compound	space group	method	result
AlTlP4O12	#12	r²SCAN	mean Bader charge (Tl) 0.88 e; mean Bader charge (Al) 2.63 e; mean Bader charge (P) 3.89 e; mean Bader charge (O) -1.59 e
Ba5PtAg2O	Cmc21	r²SCAN	mean Bader charge (Ba) 1.17 e; mean Bader charge (Pt) -1.70 e; mean Bader charge (Ag) -1.34 e; mean Bader charge (O) -1.46 e
HgCs2I2Br2	#11	r2SCAN+rVV10	mean Bader charge (Cs) 0.84 e; mean Bader charge (Hg) 0.50 e; mean Bader charge (I) -0.47 e; mean Bader charge (Br) -0.62 e
Ir2WTa	#47	r²SCAN	mean Bader charge (Ta) 1.35 e; mean Bader charge (W) 0.82 e; mean Bader charge (Ir) -1.09 e
Zn2NiTi2	#129	r²SCAN	mean Bader charge (Ti) 0.97 e; mean Bader charge (Ni) -0.88 e; mean Bader charge (Zn) -0.48 e
filled skutterudite Ru4PrAs12	-	r²SCAN	mean Bader charge (Pr) 1.73 e; mean Bader charge (Ru) -0.07 e; mean Bader charge (As) -0.12 e
PaCeLi2Se4	#10	r²SCAN	mean Bader charge (Li) 0.91 e; mean Bader charge (Ce) 1.72 e; mean Bader charge (Pa) 1.92 e; mean Bader charge (Se) -1.36 e
Pd13Ni3	#38	r²SCAN	mean Bader charge (Ni) 0.41 e; mean Bader charge (Pd) -0.10 e
Zn7Sc2	#63	r²SCAN	mean Bader charge (Sc) 1.48 e; mean Bader charge (Zn) -0.42 e
β-MoO3	P21/c	r²SCAN	mean Bader charge (Mo) 2.87 e; mean Bader charge (O) -0.96 e
K2(H6TeO6)(SeO4)	C2/c	r²SCAN	mean Bader charge (K) 0.90 e; mean Bader charge (H) 0.63 e; mean Bader charge (Te) 3.48 e; mean Bader charge (Se) 2.95 e; mean Bader charge (O) -1.20 e
LiMgPtSn	F-43m	r²SCAN	mean Bader charge (Li) 0.85 e; mean Bader charge (Mg) 1.59 e; mean Bader charge (Pt) -2.27 e; mean Bader charge (Sn) -0.18 e
MnCrB	#12	r²SCAN	mean Bader charge (Cr) 0.62 e; mean Bader charge (Mn) 0.35 e; mean Bader charge (B) -0.98 e
IrNpSrO6	#163	r2SCAN+U	mean Bader charge (Sr) 1.70 e; mean Bader charge (Np) 2.75 e; mean Bader charge (Ir) 1.81 e; mean Bader charge (O) -1.04 e
CrPSe2S2	#12	r2SCAN+rVV10	mean Bader charge (Cr) 1.30 e; mean Bader charge (P) 1.09 e; mean Bader charge (Se) -0.44 e; mean Bader charge (S) -0.75 e
Pd2MgLaP2	#164	r²SCAN	mean Bader charge (La) 1.65 e; mean Bader charge (Mg) 1.65 e; mean Bader charge (Pd) -0.67 e; mean Bader charge (P) -0.98 e